DFT results

formula; case; method; remark; result
intermediate in the aqueous cleavage of the Si-Si bond of SiH(OSiH3)2-SiH3 (a cluster model of silicon's native oxide) by HF2⁻ with NH4⁺; "3 further explicit waters, etchant at 1 mol/L, its parts already together, associative path; at this point: adduct"; B3LYP-D4/C-PCM; -; "Si-Si bond distance (bond to the leaving group) 2.350 angstrom; length of the new Si-F bond 1.782 angstrom; new bond–leaving group bond angle 92 °"
second intermediate in the aqueous cleavage of the Si-Si bond of Si(OH)3-SiF3 (a cluster model of silicon) by water; "3 further explicit waters, in pure water, associative path; at this point: with the bond broken and a new group on the center"; B3LYP-D4/C-PCM; -; Si-Si bond distance (bond to the leaving group) 4.189 angstrom
the fifth transition state in the aqueous cleavage of the Si-Si bond of SiF3-SiH3 (a cluster model of silicon) by NH2O⁻; "3 further explicit waters, etchant at 1 mol/L, associative path; at this point: Si-Si breaks"; B3LYP-D4/C-PCM; -; "Si-Si bond distance (bond to the leaving group) 3.236 angstrom; imaginary-mode frequency ν_i (magnitude) 103 1/cm"
first transition state in the aqueous cleavage of the Si-Si bond of SiH(OSiH3)2-SiH3 (a cluster model of silicon's native oxide) by F⁻ with NH4⁺; "3 further explicit waters, etchant at 1 mol/L, its parts already together, associative path; at this point: Si-F forms"; B3LYP-D4/C-PCM; -; "Si-Si bond distance (bond to the leaving group) 2.334 angstrom; imaginary-mode frequency ν_i (magnitude) 67 1/cm; length of the forming Si–F bond 2.207 angstrom; angle of the bond being formed to the leaving-group bond 75 °"
the second transition state in the aqueous cleavage of the Si-Si bond of SiF3-SiF3 (a cluster model of silicon) by F⁻; "3 further explicit waters, etchant at 1 mol/L, associative path; at this point: Si-F forms and 3 H transfers"; B3LYP-D4/C-PCM; -; "Si-Si bond distance (bond to the leaving group) 2.350 angstrom; imaginary-mode frequency ν_i (magnitude) 188 1/cm; length of the forming Si–F bond 2.262 angstrom; angle of the bond being formed to the leaving-group bond 72 °"
the intermediate in the aqueous cleavage of the Si-Si bond of Si(OH)3-SiH2BH3⁻ (a cluster model of boron-doped silicon) by HF2⁻; "3 further explicit waters, etchant at 1 mol/L, associative path; at this point: adduct"; B3LYP-D4/C-PCM; continuum solvation is poor at so high a charge; "Si-Si bond distance (bond to the leaving group) 2.354 angstrom; length of the new Si-F bond 1.824 angstrom; new bond–leaving group bond angle 91 °"
gas-phase oxidative addition NbHCp2 + Si2H6 → NbH(SiH3)2Cp2; -; ωB97X-D3(BJ); -; "Si–Si distance of the broken bond in the product 4.25 angstrom; MBO(Si···Si) in the product, broken bond 0.00; length of the new niobium–silicon bond in the reaction product 2.56 angstrom; Mayer bond order of the new Nb-Si bond in the product 0.90; Nb Hirshfeld charge (product) 0.36 e"
third transition state in the aqueous cleavage of the Si-Si bond of SiH(OH)-Si on an edge of a ten-atom cage cut from silicon and capped with H, as on a (100) face (a cluster model of silicon) by water (helped by H3PO4); "3 further explicit waters, etchant at 1 mol/L, associative path; at this point: 2 H transfers"; B3LYP-D4/C-PCM; -; "Si-Si bond distance (bond to the leaving group) 4.213 angstrom; imaginary-mode frequency ν_i (magnitude) 787 1/cm"
transition state in the aqueous cleavage of the Si-Si bond of SiH(OSiH3)2-SiH3 (a cluster model of silicon's native oxide) by acid hydrolysis with H3O⁺; "3 further explicit waters, etchant at 1 mol/L, direct path with no adduct; at this point: Si-O forms, Si-Si breaks and 2 H transfers"; B3LYP-D4/C-PCM; -; "Si-Si bond distance (bond to the leaving group) 2.950 angstrom; imaginary-mode frequency ν_i (magnitude) 233 1/cm; length of the forming Si–O bond 1.801 angstrom; angle of the bond being formed to the leaving-group bond 169 °"
second intermediate in the aqueous cleavage of the Si-Si bond of SiH3-SiH3 (a cluster model of silicon) by water; "4 further explicit waters, in pure water, associative path; at this point: with the bond broken and a new group on the center"; B3LYP-D4/C-PCM; -; "Si-Si bond distance (bond to the leaving group) 4.170 angstrom; length of the new Si-O bond 1.665 angstrom; new bond–leaving group bond angle 42 °"
the first intermediate in the aqueous cleavage of the Si-Si bond of Si(SiH3)2(OH)-SiH3 (a cluster model of silicon) by OH⁻; "6 further explicit waters, etchant at 1 mol/L, associative path; at this point: adduct"; B3LYP-D4/C-PCM; -; Si-Si bond distance (bond to the leaving group) 2.358 angstrom
second intermediate of Si-Si bond cleavage by F⁻ in water, computed on the Si(OH)3-SiH(SiH3)2 cluster model of silicon; "3 further explicit waters, etchant at 1 mol/L, associative path; at this point: with the bond broken and a new group on the center"; B3LYP-D4/C-PCM; -; "Si-Si bond distance (bond to the leaving group) 4.307 angstrom; length of the new Si-F bond 1.614 angstrom; new bond–leaving group bond angle 123 °"
gas-phase oxidative addition Ir(EtCp)(CO) + Si2H6 → Ir(EtCp)(SiH3)2(CO); -; ωB97X-D3(BJ); -; "Si–Si distance of the broken bond in the product 3.04 angstrom; MBO(Si···Si) in the product, broken bond 0.12; length of the new iridium–silicon bond in the reaction product 2.35 angstrom; Ir Hirshfeld charge (product) 0.04 e"
the first transition state in the aqueous cleavage of the Si-Si bond of Si(SiH3)F2-SiH3 (a cluster model of silicon) by water; "2 further explicit waters, in pure water, associative path; at this point: Si-O forms and H transfer"; B3LYP-D4/C-PCM; -; "Si-Si bond distance (bond to the leaving group) 2.411 angstrom; imaginary-mode frequency ν_i (magnitude) 84 1/cm; length of the forming Si–O bond 1.807 angstrom; angle of the bond being formed to the leaving-group bond 92 °"
first intermediate in the aqueous oxidation of the Si-Si bond of Si(OH)2-Si on an edge of a ten-atom cage cut from silicon and capped with H, as on a (100) face (a cluster model of silicon) by H2O2 with F⁻; "3 further explicit waters, etchant at 1 mol/L, its parts already together, multistep oxidation; at this point: adduct"; B3LYP-D4/C-PCM; -; "Si-Si bond distance (bond to the leaving group) 2.461 angstrom; length of the new Si-F bond 1.836 angstrom; new bond–leaving group bond angle 174 °"
second transition state in the aqueous oxidation of the Si-Si bond of SiF2-Si on an edge of a ten-atom cage cut from silicon and capped with H, as on a (100) face (a cluster model of silicon) by peracetic acid with HF; "3 further explicit waters, etchant at 1 mol/L, its parts already together, multistep oxidation; at this point: Si-O forms, Si-Si breaks, O-O breaks and 2 H transfers"; B3LYP-D4/C-PCM; -; "Si-Si bond distance (bond to the leaving group) 2.435 angstrom; imaginary-mode frequency ν_i (magnitude) 401 1/cm"
second transition state in the aqueous oxidation of the Si-Si bond of Si(OSiH3)(SiH3)(OH)-SiH3 (a cluster model of silicon with oxygen) by peracetic acid; "3 further explicit waters, etchant at 1 mol/L, multistep oxidation; at this point: Si-O forms, Si-Si breaks and O-O breaks"; B3LYP-D4/C-PCM; -; "Si-Si bond distance (bond to the leaving group) 2.428 angstrom; imaginary-mode frequency ν_i (magnitude) 437 1/cm"